Simulation summary

CCSD(T)//ωB97X-D3(BJ) predicts that the gas-phase dissociative electron attachment e⁻ + Si(tBu)Cl2 → Si(tBu)Cl⁻ + Cl (remark: not checked against measurements) has a thermochemical threshold energy at 0 K of 2.37 eV.